DFT results

hexagonal Ru3Zr3Si2Ge (P-62m), P-62m ordered phase, 50% dissimilar pairs
functional: GGA-PBEsol
cell volume per atom: 15.9 Å³ per atom

TaNb3P8 (P1), +2.4% biaxial strain in the (001) plane
functional: PET-OMAD-S+D3(BJ) (machine-learned potential)
cell volume per atom: 15.5 Å³ per atom

orthorhombic ZrSrSe3 (Pnma)
functional: GGA-PBEsol
cell volume per atom: 24.9 Å³ per atom

hexagonal InTi4SiC2 (P-6m2)
functional: HSE
cell volume per atom: 13.7 Å³ per atom

monoclinic MoWY2Si2C (Cm)
functional: SOGGA11
cell volume per atom: 18.0 Å³ per atom

cubic PbPt7 (Fm-3m), (110) biaxial strain, ε = +1%
functional: EAM (force field)
cell volume per atom: 16.7 Å³ per atom

tetragonal Ni4Co15Fe (P4/mmm), P = 2.5 GPa
functional: GGA-PBEsol
cell volume per atom: 10.3 Å³ per atom

hexagonal CuAuBa2As2 (P-6m2)
functional: GGA-PBEsol
cell volume per atom: 25.8 Å³ per atom